Computed values

Crystal & Symmetry & System & Method & Computed smallest direct gap [eV] \\
\hline
SnPbSSe (11-20) & R3m & thickness t = 8.4 Å & HSE06@PBE & 1.532 \\